Simulation summary

At the GGA-PBE level, CaB2SnO6 (space group R-3) (-1% biaxial strain in the (10-10) plane) shows an electron effective mass of 0.71 m_0.